According to r2SCAN+DMFT at 600 K with U = 7 eV and a fixed double counting, paramagnetic, Ni$_2$Pd$_{11}$Sb$_2$ [C2/m] (u: 7.0, double counting: fixed, bands: r2scan, kelvin: 600) has an E$_g$ (DMFT, paramagnetic) of 0.0 eV, a largest long-lived local moment along one axis in paramagnetic DMFT of 0.66 μ_B and a largest DMFT instantaneous on-site magnetic moment (z component) of 1.05 μ_B.

At the r2SCAN+DMFT at 600 K with a fixed double counting, paramagnetic level, low-temperature Co$_3$Sn$_2$ (double counting: fixed, bands: r2scan, kelvin: 600) shows an E$_g$ (DMFT, paramagnetic) of 0.0 eV, a largest long-lived local moment along one axis in paramagnetic DMFT of 0.44 μ_B and a largest DMFT instantaneous on-site magnetic moment (z component) of 1.46 μ_B.

According to r2SCAN+DMFT at 300 K with a fixed double counting, paramagnetic, BaTi2Te4 [C2/m] (double counting: fixed, bands: r2scan, kelvin: 300) has an E$_g$ (DMFT, paramagnetic) of 0.0 eV, a largest long-lived local moment along one axis in paramagnetic DMFT of 0.61 μ_B and a largest DMFT instantaneous on-site magnetic moment (z component) of 1.63 μ_B.

At the r2SCAN+DMFT at 600 K with U = 9 eV and a fixed double counting, paramagnetic level, FeGa [Pm$\bar{3}$m] (u: 9.0, double counting: fixed, bands: r2scan, kelvin: 600) shows an E$_g$ (DMFT, paramagnetic) of 0.0 eV, a largest long-lived local moment along one axis in paramagnetic DMFT of 0.70 μ_B and a largest DMFT instantaneous on-site magnetic moment (z component) of 1.84 μ_B.